Within HSE06, the vacancy-vacancy pair (V_Mg–V_Mg) in periclase (magnesia) (charge -2, spin 1, about D2h symmetry, nucleus: Mg with 6 O at 2.01 to 2.16 Å, 2.04 Å from the atom with the most spin, mean of 4 alike) (remark: the isotropic part lacks core polarization) is found to have an isotropic ²⁵Mg hyperfine coupling a of 1.56 MHz and an axial ²⁵Mg hyperfine coupling b (A∥ = a + 2b) of -0.38 MHz.